DFT results

formula & symmetry & functional & remark & result \\
\hline
AgInZrS₄ & Imma & DFT (PBEsol) & - & volume per atom 22.0 Å³ per atom \\
NiMn3O8 & P4332 & r²SCAN+U & the magnetic order is undecided & maximum magnetic moment on an individual atom 2.68 μB; μ0M 0.82 T \\
Na₂PbZn₃Cl₁₂ & P-31m & rev-vdW-DF2 & - & volume per atom 23.4 Å³ per atom \\
AgBiO₂ & P2₁/m & r²SCAN+rVV10 & - & volume per atom 17.4 Å³ per atom \\